Calculated properties

Formula & Space group & Case & Theory & Remark & Result \\
\hline
bare Mo(110) & - & C atom (bonded to 3 H and N; one of 4 alike) of intact adsorbed SiMe2(NMe2)2, coverage 0.89 per nm² & r2SCAN ΔSCF on r2SCAN+rVV10 geometries & not checked against measurements; at best metastable, as a reacted form is lower & vacuum-referenced C 1s binding-energy shift (work function of the adsorbate-free surface added) vs. gas-phase SiMe2(NMe2)2 (C bonded to 3 H and N) -0.32 eV \\
TiN & Fm-3m, #225 & ordered alloy with oxygen at a site fraction x = 1/8 on the nitrogen sublattice, neutral Ti8N7O cell of symmetry Fm-3m, in tension along [100], other stresses relaxed & DFT-r2SCAN & - & [010] lateral strain at a longitudinal tensile strain of 12.5% -2.0 %; [010] lateral strain at a longitudinal tensile strain of 15% -2.4 %; [010] lateral strain at a longitudinal tensile strain of 17.5% -2.8 % \\